* wurtzite GaN: DFT-PBEsol static permittivity 10.4; vs observed: static permittivity 8.9 (wurtzite, 298 K)